crystal, symmetry, functional, remark, mixing enthalpy with respect to I41/amd BiVO4 and I41/amd ScVO4 [meV/atom]
tetragonal ScBiV2O8, "I-4m2, no. 119", r2SCANh, doubtful: it includes the strain energy of another functional's geometry, 35.40